Calculated properties

At the rev-vdW-DF2//r²SCAN+rVV10 level, the reaction RuCp2 → Ru(C5H5)* + C5H5* (RuCp2 = bis(cyclopentadienyl)ruthenium) on Ru(0001) at full monolayer H* coverage on fcc sites (slab cell with a surface area of 1.01 nm²) (remark: not checked against measurements) shows an annealed-surface reaction energy, separated reactants to adsorbed products of 0.28 eV.
At the optB88-vdW//r²SCAN+rVV10 level, the reaction Ru(C5H5)* + H2 → RuH(C5H5)* + H* (with that H on an atom that held the fragment) on β-Si3N4(0001) with 6.0 OH and 6.0 NH per nm², carrying the product of O-H* + RuCp2 → O-Ru(C5H5)* + CpH (slab cell with a surface area of 1.50 nm²) (remark: not checked against measurements; the slab has a lower form) shows an annealed-surface reaction energy, separated reactants to adsorbed products of 0.01 eV.
At the ωB97M-V//r²SCAN+rVV10 level, the reaction O-H* + LaCp3 → O-La(C5H5)2* + CpH (LaCp3 = tris(cyclopentadienyl)lanthanum) at a full inhibitor layer of aniline (bound by aniline + OH* → C6H6N* + H2O; 4.2 per nm²), less one molecule per cell, on amorphous HfO2 surface with an OH density of 6.7 nm⁻² (slab cell with a surface area of 1.19 nm²) (remark: not checked against measurements; a surface atom is drawn up, over an unknown barrier; one patch of a glass that a learned potential made) shows an energy of the adsorbed products relative to the separated reactants of 0.37 eV and a reaction energy from the separated reactants to the separated products of 0.34 eV.
At the r²SCAN+rVV10 level, the reaction HfCp2Me2 → C12H15Hf* + H* (by C-H scission; HfCp2Me2 = bis(cyclopentadienyl)dimethylhafnium) on bare Mo(110) (1.12 nm² cell) (remark: not checked against measurements; other bonds change too) shows an energy of the adsorbed products relative to the separated reactants of -3.96 eV.
According to rev-vdW-DF2//r²SCAN+rVV10, the reaction Hf(NMe2)4 → C8H23HfN4* + H* (by C-H scission; Hf(NMe2)4 = tetrakis(dimethylamido)hafnium) at a full inhibitor layer of pentanenitrile (bound by BuCN → C5H8N* + ½ H2; 2.7 per nm²) on bare W(110) slab (slab cell with a surface area of 1.48 nm²) (remark: not checked against measurements; a product has no bond to the surface, and might desorb) has an energy of the adsorbed products relative to the separated reactants of 0.14 eV.
According to optB88-vdW//r²SCAN+rVV10, the reaction N-H* + HfCp(NMe2)3 → N-Hf(NMe2)3* + CpH (HfCp(NMe2)3 = (cyclopentadienyl)tris(dimethylamido)hafnium) on Si(100)-(2×1), with one NH2 and one H on each dimer, and every NH2 on the same side of the row (1.18 nm² cell) (remark: not checked against measurements) has an energy of the adsorbed products relative to the separated reactants of -0.57 eV, a reaction energy from the separated reactants to the separated products of 0.02 eV, an overall energy change from isolated reactants to isolated products (with annealing of the surface) of -0.13 eV and a ΔE_des (gaseous product) of 0.59 eV.
At the rev-vdW-DF2//r²SCAN+rVV10 level, the reaction N-H* + Ru(PhEt)(Et-chd) → N-Ru(PhEt)(Et-chd·H)* (Ru(PhEt)(Et-chd) = (1-ethyl-1,4-cyclohexadiene)(ethylbenzene)ruthenium) on amorphous Si2N2O with 1.7 NH2, 3.4 OH and 3.4 NH per nm² (1.18 nm² cell) (remark: not checked against measurements; its edge-sharing tetrahedra may be unusually reactive; one patch of a glass that a learned potential made; the slab has a lower form) shows an energy of the adsorbed products relative to the separated reactants of 0.44 eV.
At the optB88-vdW//r²SCAN+rVV10 level, the reaction Ru(cymene)(chd·H)* + H2 → RuH(cymene)* + chd·H2 on amorphous SiO2 with 4.1 OH·nm⁻² following the surface reaction O-H* + Ru(cymene)(chd) → O-Ru(cymene)(chd·H)* (slab cell with a surface area of 1.45 nm²) (remark: not checked against measurements; a structure isn't fully relaxed; one patch of a glass that a learned potential made; the precursor's own reaction is doubtful; the slab has a lower form) shows an energy of the adsorbed products relative to the separated reactants of 0.92 eV, a reaction energy from the separated reactants to the separated products of 1.12 eV and a ΔE_des (gaseous product) of 0.20 eV.
At the rev-vdW-DF2//r²SCAN+rVV10 level, the reaction [C4H7O2]* + Mo(CO)6 → [C4H7O2]Mo(CO)5* + CO at a full inhibitor layer of butanoic acid (bound by nPrCOOH → C4H7O2* + ½ H2; 5.6 per nm²), less one molecule per cell, on pristine TiN(100) (slab cell with a surface area of 1.78 nm²) (remark: not checked against measurements; other bonds change too) shows an energy of the adsorbed products relative to the separated reactants of 1.33 eV.
At the optB88-vdW//r²SCAN+rVV10 level, the reaction O-H* + MoCl5 → O-MoCl4* + HCl at a full inhibitor layer of FC6H4NH2 (bound by FC6H4NH2 + OH* → C6H5NF* + H2O; 3.6 per nm²), less one molecule per cell, on amorphous Al2O3 surface with an OH density of 7.2 nm⁻² (slab cell with a surface area of 1.11 nm²) (remark: not checked against measurements; one patch of a glass that a learned potential made; other bonds change too; the slab has a lower form) shows an energy of the adsorbed products relative to the separated reactants of -0.96 eV and a reaction energy from the separated reactants to the separated products of -0.95 eV.
At the rev-vdW-DF2//r²SCAN+rVV10 level, the reaction Ru(EtCp)* + H2 → RuH(EtCp)* + H* (with that H on an atom that held the fragment) on amorphous MoO3 with 4.1 OH per nm² (a model of molybdenum's native oxide), carrying the product of O-H* + Ru(EtCp)2 → O-Ru(EtCp)* + EtCpH (1.46 nm² cell) (remark: not checked against measurements; one patch of a glass that a learned potential made; the reference surface relaxed to a lower form) shows an energy of the adsorbed products relative to the separated reactants of -0.02 eV.
According to rev-vdW-DF2//r²SCAN+rVV10, the reaction C5H7O2* + H2O → Hacac + OH* at a full inhibitor layer of acetylacetone (enol) (bound by Hacac → C5H7O2* + ½ H2; 2.7 per nm²) on bare Co(0001) slab (slab cell with a surface area of 1.47 nm²) (remark: r2SCAN+rVV10 missed its lab check on layers' densities and losses) has an energy of the adsorbed products relative to the separated reactants of 0.36 eV, a reaction energy from the separated reactants to the separated products of 0.72 eV and a ΔE_des (gaseous product) of 0.35 eV.
At the HSE06-D3(BJ)//r²SCAN+rVV10 level, the reaction Mo(NMe2)4 → Mo(NMe2)3* + NMe2* (Mo(NMe2)4 = tetrakis(dimethylamido)molybdenum) on amorphous WO3 surface bearing 4.1 OH groups per square nanometer, a model of the native oxide on W metal (slab cell with a surface area of 1.46 nm²) (remark: not checked against measurements; its electronic state is in doubt; one patch of a glass that a learned potential made) shows an energy of the adsorbed products relative to the separated reactants of -1.69 eV.
At the r²SCAN+rVV10 level, the reaction MoO2(acac)2 → C10H13MoO6* + H* (by C-H scission; MoO2(acac)2 = bis(acetylacetonato)dioxomolybdenum) on bare Pt(111) slab (slab cell with a surface area of 1.67 nm²) (remark: not checked against measurements; its electronic state is in doubt) shows an energy of the adsorbed products relative to the separated reactants of -2.79 eV.
At the rev-vdW-DF2//r²SCAN+rVV10 level, the reaction hexyne → C6H10* (in which its C bonds to the surface's N; hexyne = 3-hexyne) on uncovered cubic TaN(100) in a distorted form (slab cell with a surface area of 1.54 nm²) (remark: not checked against measurements; a structure isn't fully relaxed; its electronic state is in doubt; the ideal slab's distortion is peculiar to this cell) shows an annealed-surface reaction energy, separated reactants to adsorbed products of -1.77 eV.
At the optB88-vdW//r²SCAN+rVV10 level, the reaction Ge-H* + MoO2Cl2 → Ge-MoO2Cl* + HCl on Ge(100)-(2×1), with one H on each dimer atom (1.28 nm² cell) (remark: not checked against measurements) shows an energy of the adsorbed products relative to the separated reactants of 0.07 eV, a reaction energy from the separated reactants to the separated products of 0.31 eV and a ΔE_des (gaseous product) of 0.24 eV.
According to r²SCAN+rVV10, the reaction O-H* + HfCl4 → O-HfCl3* + HCl on hydroxylated rutile-type SnO2(110) with 4.7 μ1-OH and 4.7 μ2-OH per nm² (slab cell with a surface area of 1.29 nm²) (remark: not checked against measurements; sensitive to the slab's thickness) has an energy of the adsorbed products relative to the separated reactants of -1.18 eV, a reaction energy from the separated reactants to the separated products of -0.77 eV and a ΔE_des (gaseous product) of 0.42 eV.
At the optB88-vdW//r²SCAN+rVV10 level, the reaction Ru(EtCp)2 → Ru(EtCp)* + EtCp* (Ru(EtCp)2 = bis(ethylcyclopentadienyl)ruthenium) at a full inhibitor layer of (dimethylamino)trimethylsilane (bound by SiMe3(NMe2) → SiC5H14N* + ½ H2; 2.0 per nm²), less one molecule per cell, on bare Rh(111) slab (slab cell with a surface area of 0.99 nm²) (remark: not checked against measurements; its electronic state is in doubt; r2SCAN+rVV10's magnetism here may be an artefact) shows an energy of the adsorbed products relative to the separated reactants of -1.56 eV.
According to rev-vdW-DF2//r²SCAN+rVV10, the reaction [C6H5N]H* + Hf(NMe2)4 → [C6H5N]Hf(NMe2)3* + HNMe2 (Hf(NMe2)4 = tetrakis(dimethylamido)hafnium) at a full inhibitor layer of aniline (bound by aniline → C6H6N* + H*; 3.6 per nm²), less one molecule per cell, on adsorbate-free (111) surface of CoSi2 whose outermost trilayer is Si-Co-Si (slab cell with a surface area of 1.10 nm²) (remark: not checked against measurements) has a reaction energy from the separated reactants to the separated products of 0.21 eV.
According to rev-vdW-DF2//r²SCAN+rVV10, the reaction C6H6N* + H2O → aniline + OH* at a full inhibitor layer of aniline (bound by aniline → C6H6N* + H*; 4.5 per nm²) on clean C54-TiSi2(001) surface (slab cell with a surface area of 1.57 nm²) (remark: r2SCAN+rVV10 missed its lab check on layers' densities and losses; the slab has a lower form) has an energy of the adsorbed products relative to the separated reactants of -0.70 eV, a reaction energy from the separated reactants to the separated products of 0.78 eV and a ΔE_des (gaseous product) of 1.48 eV.